HSE06 ΔSCF on r2SCAN geometries gives the (C_O + Cu_i) complex in α-Al2O3 [R-3c] (charge -1, atom: Al with 5 O at 1.84 to 2.30 Å and 1 C at 1.86 Å, 1.9 Å from the defect) (remark: such values missed their lab check, which had only other elements) an Al 2p BE shift vs. pristine crystal of -1.68 eV.
HSE06 ΔSCF gives an Al atom (bonded to 5 O at 1.83 to 1.93 Å and 1 F at 2.08 Å; bonded to the added F; 1.2 Å into the amorphous Al2O3 from the interface) at W on Ga's site with added F (charge +2; at the interface) in a stack of amorphous Al2O3/amorphous InGaZnO4 heterostructure (remark: atoms' shifts narrowly missed their lab check; one small model of the interface; includes a wider rearrangement of the stack; atoms move off their sites; the frozen core made Al's shifts 12% off in test molecules) a ΔBE(Al 2p) vs. the interior mean of defect-free amorphous Al2O3 of 0.56 eV.
HSE06 ΔSCF gives an Al atom (bonded to 5 O at 1.85 to 1.91 Å; 2.4 Å from the defect's centre; 0.7 Å into the amorphous Al2O3 from the interface) at an O vacancy (charge +2; 0.4 Å into the amorphous Al2O3 from the interface) in a stack of amorphous Al2O3 on amorphous In3GaZn2O8 (remark: atoms' shifts narrowly missed their lab check; one small model of the interface; includes a wider rearrangement of the stack; the frozen core made Al's shifts 12% off in test molecules) a ΔBE(Al 2p) vs. the interior mean of defect-free amorphous Al2O3 of 0.97 eV.
PBEsol ΔSCF on r2SCAN geometries gives Al on C's site next to Sn on C's site in C [Fd-3m] (charge +1, atom: Al with 9 C at 1.80 to 2.11 Å and 1 Sn at 2.30 Å, part of the defect) (remark: such values missed their lab check, which had only other elements; one k-point can split like atoms by about 0.3 eV) an Al 2p core-level shift with respect to Al_C in the -1 charge state of 5.20 eV.
HSE06 ΔSCF on r2SCAN geometries gives Be_Al in zinc blende AlAs (charge -1, atom: Al with 4 As at 2.45 to 2.48 Å, 4.0 Å from the defect) (remark: such values missed their lab check, which had only other elements; one k-point can split like atoms by about 0.3 eV) an Al 2p BE shift vs. pristine crystal of -0.35 eV.
PBEsol ΔSCF on HSE06 geometries gives an Al atom (bonded to 4 O at 1.71 to 1.80 Å; 1.8 Å from the defect's centre; 1.8 Å into the amorphous Al2O3 from the interface) at an O vacancy (charge 0; at the interface) in a stack of cation-terminated In0.5Ga0.5As(001)/Al2O3 heterostructure (remark: atoms' shifts narrowly missed their lab check; one small model of the interface; the alloy is an ordered stand-in; includes a wider rearrangement of the stack; its carriers may lie in a trap of the stack's own; atoms move off their sites; the frozen core made Al's shifts 12% off in test molecules) an Al 2p chemical shift relative to the same atom in the absence of the defect of 0.64 eV, an Al 2p binding-energy shift excluding final-state screening, vs. the same atom with no defect of 0.60 eV and a screening part of the defect-induced Al 2p core-level shift (same atom, with vs. without the defect) of 0.04 eV.
PBEsol ΔSCF on r2SCAN geometries predicts that Al on Si's site next to F on C's site in 4H-SiC [P63mc] (4H polytype, charge 0, on the C site with 4 Si at 1.89 Å and the Si site with 4 C at 1.89 to 1.90 Å, atom: Al with 1 F at 1.85 Å and 3 C at 1.93 to 1.95 Å, part of the defect) (remark: such values missed their lab check, which had only other elements) has an Al 2p core-level shift with respect to Al_Si in the -1 charge state of 1.38 eV.
PBEsol ΔSCF on HSE06 geometries predicts that an Al atom (bonded to 1 H at 1.61 Å and 3 O at 1.72 to 1.83 Å; bonded to the added H; 2.4 Å into the amorphous Al2O3 from the interface) at an O vacancy with added 2 H (charge 0; 0.8 Å into the amorphous Al2O3 from the interface) in a stack of amorphous Al2O3/amorphous SiO2 heterostructure (remark: atoms' shifts narrowly missed their lab check; one small model of the interface; the frozen core made Al's shifts 12% off in test molecules) has a ΔBE(Al 2p) vs. the interior mean of defect-free amorphous Al2O3 of -0.20 eV, an initial-state Al 2p CLS vs. the mean line of the defect-free a-Al2O3 interior of -0.07 eV and a final-state contribution to the Al 2p core-level shift relative to the mean line inside defect-free amorphous Al2O3 of -0.13 eV.
r2SCAN ΔSCF predicts that an Al atom (bonded to 1 O at 1.92 Å, 1 C at 2.05 Å and 4 Ti at 2.76 to 3.00 Å; bonded to the added C; in the electrode's outer plane) at interstitial C (0.5 Å outside the electrode's outer plane) in a stack of monoclinic HfO2(001) between Ti3AlC(001) electrodes (remark: atoms' shifts narrowly missed their lab check; one small model of the interface; the stack's own moments are left out; the frozen core made Al's shifts 12% off in test molecules) has an Al 2p chemical shift relative to the same atom in the absence of the defect of 0.28 eV.
r2SCAN ΔSCF on HSE06 geometries predicts that an Al atom (bonded to 3 O at 1.72 to 1.82 Å and 1 N at 1.90 Å; bonded to the added N; 0.6 Å into the amorphous InGaZn4O7 from the interface) at an O vacancy with added N (charge -1; 0.9 Å into the amorphous InGaZn4O7 from the interface) in a stack of amorphous Al2O3/amorphous InGaZn4O7 heterostructure (remark: atoms' shifts narrowly missed their lab check; one small model of the interface; the frozen core made Al's shifts 12% off in test molecules) has an Al 2p chemical shift relative to the same atom in the absence of the defect of -0.98 eV.
HSE06 ΔSCF on r2SCAN geometries gives the (Sr_La + H_i) complex in rhombohedral perovskite LaAlO3 (charge 0, atom: Al with 6 O at 1.81 to 2.06 Å, 2.0 Å from the defect) (remark: such values missed their lab check, which had only other elements) an Al 2p BE shift vs. pristine crystal of 0.24 eV.
r2SCAN ΔSCF on HSE06 geometries predicts that an Al atom (bonded to 3 O at 1.74 to 1.81 Å and 1 Al at 2.69 Å; 1.5 Å from the defect's centre; 0.9 Å into the amorphous Al2O3 from the interface) at an O vacancy (charge 0; 1.9 Å into the amorphous Al2O3 from the interface) in a stack of a-Al2O3/bixbyite In2O3(001) (remark: atoms' shifts narrowly missed their lab check; one small model of the interface; the frozen core made Al's shifts 12% off in test molecules) has an Al 2p chemical shift relative to the same atom in the absence of the defect of -0.94 eV.